Calculated properties

Compound & Space group & Case & experiment & Theory & Remark & Result \\
\hline
RhBaPO$_6$ & P312, trigonal & - & - & HISS & - & volume 13 Å³ per atom \\
AuCaSrSb & F$\bar{4}$3m, cubic & - & - & WC & - & hole mass (harmonic mean over directions) 0.117 m_e \\
Zn$_4$Mg$_2$Se$_3$S$_2$Te & P1, triclinic & - & - & r2SCAN+SOC & - & energy of formation -1.0 eV per atom \\
Li3VS3Se & R3m & - & - & r²SCAN & doubtful & hole mass (harmonic mean over directions) 1.886 m_e \\
Zn$_2$HgSe$_3$ & C2, monoclinic & - & - & HSE & - & computed smallest direct gap 1.772 eV \\
Ga$_7$P$_2$As$_5$ & R3m, rhombohedral & - & - & PET-OMAD-S (machine-learned potential) & - & lowest optical phonon at the zone centre (negative if imaginary) 32.84 cm⁻¹; mean lattice thermal conductivity at 300 K 24.74 W/(m K); lattice thermal conductivity across the c axis at 300 K 26.72 W/(m K); lattice thermal conductivity along the c axis at 300 K 20.78 W/(m K); mean lattice thermal conductivity at 300 K with a single isotope of each element 25.14 W/(m K) \\
AlGaBaSe$_4$ & P4/nbm, tetragonal & - & - & optPBE-vdW & - & lowest optical phonon at the zone centre (negative if imaginary) 30.34 cm⁻¹ \\
Pb3CdTe4 & C2/m & - & - & GGA-PBEsol & without LO-TO splitting & top optical phonon 111 cm⁻¹ \\
SnAl$_4$SiTe$_2$ & I$\bar{4}$, tetragonal & - & - & r²SCAN & - & lowest optical phonon at the zone centre (negative if imaginary) 72.58 cm⁻¹ \\
Li2CaMgCl6 & R3 & - & - & DFT-LDA & - & volume 20 Å³ per atom \\
WNbSi & Fmmm, orthorhombic & in the HfWSi lattice & - & GGA-PBEsol & - & resistivity at 300 K 60 μΩ cm \\
RhLiNa$_2$H$_6$ & P$\bar{3}$m1, trigonal & +1.6% biaxial strain parallel to (0001) & - & HSE & doubtful & lowest optical phonon at the zone centre (negative if imaginary) -58.95 cm⁻¹ \\
WMoS4 & P-6m2 & -1% uniaxial strain along [11-20] & - & r2SCAN+D3(BJ) & - & mean transverse strain 0.192 % \\
SnAlTa$_6$ & Pm$\bar{3}$, cubic & - & - & HSE & doubtful: it includes the strain energy of another functional's geometry & energy of formation -0.1 eV per atom \\
Mg$_4$SiGeO$_8$ & P3m1, trigonal & - & - & r2SCAN+D3(BJ) & - & energy of formation -2.8 eV per atom \\
AlNi & P3m1, trigonal & - & AlNi (Pm-3m): density 5.9 g/cm³ (298 K) & r²SCAN & - & lattice constant a 2.714 Å; lattice constant c 11.71 Å; density 5.712 g/cm³; mean distance to the nearest neighbour 2.422 Å \\